Computed values

Sn–N bond scission in Sn(OH)₃-NHSn(OH)₃ (oxidized Sn nitride surface cluster) by aqueous HF in the presence of H₃O⁺, 3 additional explicit water molecules, 1 M preassociated etchant, incoming ligand binds to the metal first by r2SCAN-D4/SMD//B3LYP-D4 (remark: this method missed its lab check; the change with temperature is unreliable; the metal has fewer neighbors than in many solids, so may react far more easily than its film; the metal may hold too few waters; ωB97M-V's barriers on metals are below measured ones; forms with a further bridge, which can be much lower, were left out) -> base-10 logarithm of the per-bond Eyring rate in s⁻¹ at 80 °C and a pre-associated etchant concentration of 1 mol L⁻¹ 1.1
the aqueous cleavage of the Sn-O bond of Sn(OH)3-OSn(OH)3 (a cluster model of SnO2) by H3PO4, 4 further explicit waters, etchant at 1 mol/L, a path on which the metal first binds the new group by r2SCAN-D4/SMD//B3LYP-D4 (remark: this method missed its lab check; the change with temperature is unreliable; rough, as its top isn't a saddle; the metal has fewer neighbors than in many solids, so may react far more easily than its film; the metal may hold too few waters; ωB97M-V's barriers on metals are below measured ones; forms with a further bridge, which can be much lower, were left out) -> lg(k/s⁻¹) per bond from Eyring theory at 80 °C and c(etchant) = 1 mol/L 6.4, lg(k/s⁻¹) per bond from Eyring theory at 160 °C and c(etchant) = 1 mol/L 7.8
Si–Si bond cleavage in the silicon cluster model SiH(OH)₂-SiH₃ by HF₂⁻ in the presence of NH₄⁺ in aqueous solution, extra explicit H2O: 3, etchant: 1 mol/L, preassociated, mechanism: associative by ωB97M-V/C-PCM//B3LYP-D4 (remark: this method missed its lab check; the change with temperature is unreliable) -> base-10 logarithm of the per-bond Eyring rate in s⁻¹ at 80 °C and a pre-associated etchant concentration of 1 mol L⁻¹ 2.9
HF-induced Si–Si bond scission in the silicon model cluster Si(OH)₃–SiH₂SiH₃ in the aqueous phase, 3 added explicit waters, c(etchant) = 1 mol/L, along the associative path by ωB97M-V/C-PCM//B3LYP-D4 (remark: this method missed its lab check; the change with temperature is unreliable) -> lg(k/s⁻¹) per bond from Eyring theory at 80 °C and c(etchant) = 1 mol/L 0.4
attack of HF(aq) that breaks the Si–N bond of Si(OH)₃-NHSi(NH₂)₃ (a cluster representing silicon nitride), 3 added explicit waters, c(etchant) = 1 mol/L, along the associative path by LC-ωPBE-D3(BJ)/SMD//B3LYP-D4 (remark: this method missed its lab check; the change with temperature is unreliable; ωB97M-V's Si-N barriers are far below those from measured etch rates) -> lg(k/s⁻¹) per bond from Eyring theory at 80 °C and c(etchant) = 1 mol/L 5.1
hydrolysis of the Si–Ge bond in the SiGe cluster model SiH₂(GeH₃)-GeH₃ by H2O in aqueous solution, pure water, 6 explicit water molecules added, via the associative pathway by PBE0-D3(BJ)/SMD//B3LYP-D4 (remark: this method missed its lab check; the change with temperature is unreliable; ωB97M-V's barriers for Ge and SiGe are far above those from measured etch rates) -> decadic logarithm of the Eyring–Polanyi rate per bond in s⁻¹ at 80 °C in neat water -3.4, decadic logarithm of the Eyring–Polanyi rate per bond in s⁻¹ at 160 °C in neat water -2.1
wet-chemical scission of the organosilicate low-k model compound Si(CH₃)(OH)₂–OSi(OH)₃ at its Si–O bond by two molecules of HF in aqueous medium, extra explicit H2O: 3, etchant: 1 mol/L, preassociated, mechanism: associative by ωB97M-V/C-PCM//B3LYP-D4 (remark: this method missed its lab check; the change with temperature is unreliable) -> base-10 logarithm of the per-bond Eyring rate in s⁻¹ at 80 °C and a pre-associated etchant concentration of 1 mol L⁻¹ 0.5
Si-Si bond cleavage in Si(SiH₃)(OH)₂-SiH₃ (a cluster model of silicon) by OH⁻ in aqueous solution, 2 added explicit waters, c(etchant) = 1 mol/L, along the associative path by r2SCAN-D4/SMD//B3LYP-D4 (remark: this method missed its lab check; the change with temperature is unreliable) -> lg(k/s⁻¹) per bond from Eyring theory at 80 °C and c(etchant) = 1 mol/L 5.4
the aqueous cleavage of the Si-N bond of SiH3-NHSiH3 (a cluster model of hydrogen-rich nitride or polysilazane) by F⁻, 3 further explicit waters, etchant at 1 mol/L, associative path by DLPNO-CCSD(T)/CBS//B3LYP-D4 plus ωB97M-V/SMD solvation (remark: this method missed its lab check; the change with temperature is unreliable; rough, as its top isn't a saddle; ωB97M-V's Si-N barriers are far below those from measured etch rates) -> lg(k/s⁻¹) per bond from Eyring theory at 80 °C and c(etchant) = 1 mol/L -0.5
aqueous oxidation of the Ge-Ge bond of GeH2-Ge on an edge of a ten-atom cage cut from germanium and capped with H, as on a (100) face (a cluster model of germanium) by H2O2, one-step oxidation, [etchant] = 1 M, 3 extra explicit H2O by LC-ωPBE-D3(BJ)/SMD//B3LYP-D4 (remark: this method missed its lab check; the change with temperature is unreliable; B3LYP-D4 and ωB97M-V disagree, so the saddle may be misplaced; ωB97M-V's barriers for Ge and SiGe are far above those from measured etch rates) -> lg(k/s⁻¹) per bond from Eyring theory at 80 °C and c(etchant) = 1 mol/L -18.8
the aqueous cleavage of the Si-N bond of Si(CH2SiH3)(OH)2-NHSiH3 (a cluster model of SiCN) by HF2⁻ with NH4⁺, 3 further explicit waters, etchant at 1 mol/L, its parts already together, associative path by ωB97M-V/C-PCM//B3LYP-D4 (remark: this method missed its lab check; the change with temperature is unreliable; ωB97M-V's Si-N barriers are far below those from measured etch rates) -> base-10 logarithm of the per-bond Eyring rate in s⁻¹ at 80 °C and a pre-associated etchant concentration of 1 mol L⁻¹ 1.0
NH₂O⁻ attack on a Si(OH)₃-GeH₃ cluster representing SiGe with Si–Ge bond rupture in aqueous medium, 3 added explicit waters, c(etchant) = 1 mol/L, along the associative path by ωB97M-V/C-PCM//B3LYP-D4 (remark: this method missed its lab check; the change with temperature is unreliable; ωB97M-V's barriers for Ge and SiGe are far above those from measured etch rates) -> lg(k/s⁻¹) per bond from Eyring theory at 80 °C and c(etchant) = 1 mol/L 5.9
the aqueous cleavage of the Al-Sb bond of AlCl2(H2O)-SbH2 (a cluster model of AlSb) by acid hydrolysis with H3O⁺, 3 further explicit waters, etchant at 1 mol/L, hydrolysis by LC-ωPBE-D3(BJ)/SMD//B3LYP-D4 (remark: this method missed its lab check; the change with temperature is unreliable; the metal has fewer neighbors than in many solids, so may react far more easily than its film; the metal may hold too few waters; ωB97M-V's barriers on metals are below measured ones) -> lg(k/s⁻¹) per bond from Eyring theory at 80 °C and c(etchant) = 1 mol/L 5.9, lg(k/s⁻¹) per bond from Eyring theory at 160 °C and c(etchant) = 1 mol/L 5.4
Si(SiH₃)₃-Cl + OH⁻ (Si-Cl cleavage in water, cluster model of halogen-etched Si), direct mechanism with no adduct intermediate, 2 additional explicit waters, etchant concentration 1 mol/L by r2SCAN-D4/SMD//B3LYP-D4 (remark: this method missed its lab check; the change with temperature is unreliable; rough, as its top isn't a saddle) -> lg(k/s⁻¹) per bond from Eyring theory at 80 °C and c(etchant) = 1 mol/L 6.5
aqueous oxidation of the Ge-Si bond of Ge(OH)-Si at a corner of a ten-atom cage cut from silicon and capped with H, as on a (111) face, with Si elsewhere (a cluster model of SiGe) by HO2⁻, 3 extra explicit H2O, [etchant] = 1 M, multistep oxidation pathway by r2SCAN-D4/SMD//B3LYP-D4 (remark: this method missed its lab check; the change with temperature is unreliable; ωB97M-V's barriers for Ge and SiGe are far above those from measured etch rates) -> lg(k/s⁻¹) per bond from Eyring theory at 80 °C and c(etchant) = 1 mol/L 7.8
OH⁻-mediated breaking of the Si–H bond of SiH₂(NH₂)–H in water (cluster model for H-rich nitride or polysilazane), 3 added explicit waters, c(etchant) = 1 mol/L, along the associative path by ωB97M-V/C-PCM//B3LYP-D4 (remark: this method missed its lab check; the change with temperature is unreliable) -> lg(k/s⁻¹) per bond from Eyring theory at 80 °C and c(etchant) = 1 mol/L 4.9
oxidative attack of aqueous H₂O₂, accompanied by the F⁻ ion, on the Ge–Si bond of the SiGe model cluster GeH₂(OH)-SiH₃, 3 extra explicit H2O, preassociated etchant at 1 mol/L, multistep oxidation by ωB97M-V/C-PCM//B3LYP-D4 (remark: this method missed its lab check; the change with temperature is unreliable; ωB97M-V's barriers for Ge and SiGe are far above those from measured etch rates) -> base-10 logarithm of the per-bond Eyring rate in s⁻¹ at 80 °C and a pre-associated etchant concentration of 1 mol L⁻¹ 1.5
GeH₂(GeH₃)-GeH₃ + F⁻ reaction in water (Ge-Ge cleavage, Ge cluster model), no explicit water beyond the model, etchant concentration 1 mol·L⁻¹, direct mechanism, no adduct formed by DLPNO-CCSD(T)/CBS//B3LYP-D4 plus ωB97M-V/SMD solvation (remark: this method missed its lab check; the change with temperature is unreliable; rough, as its top isn't a saddle; with so few waters the barrier may be far off; ωB97M-V's barriers for Ge and SiGe are far above those from measured etch rates) -> lg(k/s⁻¹) per bond from Eyring theory at 80 °C and c(etchant) = 1 mol/L 2.9
aqueous cleavage of the Si-H bond of Si-H at a corner of a ten-atom cage cut from silicon and capped with H, as on a (111) face (a cluster model of silicon) by NH2O⁻, 3 added explicit waters, c(etchant) = 1 mol/L, along the associative path by PBE0-D3(BJ)/SMD//B3LYP-D4 (remark: this method missed its lab check; the change with temperature is unreliable) -> lg(k/s⁻¹) per bond from Eyring theory at 80 °C and c(etchant) = 1 mol/L -3.7
breaking of the Ti-O bond in a cluster model of TiO₂, Ti(OH)₃-OTi(OH)₃, on reaction with F⁻ in the aqueous phase, microsolvated by 3 extra waters, 1 mol/L etchant, metal binds the entering ligand first by ωB97M-V/C-PCM//B3LYP-D4 (remark: this method missed its lab check; the change with temperature is unreliable; the metal has fewer neighbors than in many solids, so may react far more easily than its film; the metal may hold too few waters; ωB97M-V's barriers on metals are below measured ones; forms with a further bridge, which can be much lower, were left out) -> lg(k/s⁻¹) per bond from Eyring theory at 80 °C and c(etchant) = 1 mol/L 5.3
Ge(OH)F₂-GeH₃ + F⁻ reaction in water (Ge-Ge cleavage, Ge cluster model), 3 added explicit waters, c(etchant) = 1 mol/L, along the associative path by LC-ωPBE-D3(BJ)/SMD//B3LYP-D4 (remark: this method missed its lab check; the change with temperature is unreliable; B3LYP-D4 and ωB97M-V disagree, so the saddle may be misplaced; ωB97M-V's barriers for Ge and SiGe are far above those from measured etch rates) -> lg(k/s⁻¹) per bond from Eyring theory at 80 °C and c(etchant) = 1 mol/L -12.8
breaking of the Hf-O bond in a cluster model of HfO₂, HfF₃-OHf(OH)₃, on reaction with H₃PO₄ in the aqueous phase, microsolvated by 3 extra waters, 1 mol/L etchant, metal binds the entering ligand first by PBE0-D3(BJ)/SMD//B3LYP-D4 (remark: this method missed its lab check; the change with temperature is unreliable; the metal has fewer neighbors than in many solids, so may react far more easily than its film; the metal may hold too few waters; ωB97M-V's barriers on metals are below measured ones; forms with a further bridge, which can be much lower, were left out) -> lg(k/s⁻¹) per bond from Eyring theory at 80 °C and c(etchant) = 1 mol/L 6.3, lg(k/s⁻¹) per bond from Eyring theory at 160 °C and c(etchant) = 1 mol/L 7.6
Zr-O bond-breaking step in the wet etch of Zr(OSiH₃)₂(OH)-OSiH₃ (cluster model of Zr silicate) by aqueous H₂O₂ (O-O bond retained), microsolvated by 3 extra waters, 1 mol/L etchant, metal binds the entering ligand first by LC-ωPBE-D3(BJ)/SMD//B3LYP-D4 (remark: this method missed its lab check; the change with temperature is unreliable; the metal has fewer neighbors than in many solids, so may react far more easily than its film; the metal may hold too few waters; ωB97M-V's barriers on metals are below measured ones; forms with a further bridge, which can be much lower, were left out) -> lg(k/s⁻¹) per bond from Eyring theory at 80 °C and c(etchant) = 1 mol/L 7.3
the aqueous oxidation of the Si-Si bond of SiH(SiH3)2-SiH3 (a cluster model of silicon) by H2O2, 1 further explicit water, etchant at 1 mol/L, multistep oxidation by r2SCAN-D4/SMD//B3LYP-D4 (remark: this method missed its lab check; the change with temperature is unreliable) -> lg(k/s⁻¹) per bond from Eyring theory at 80 °C and c(etchant) = 1 mol/L -8.8